HSE12s gives ordered In0.2Ga0.8Sb [R3m, No. 160] (at 1.5 GPa) a calculated E_gap of 0.67 eV.
vdW-DF-C09 predicts that Al3BN2P2 [P-4m2, No. 115] has a cell volume per atom of 13.1 Å³/atom.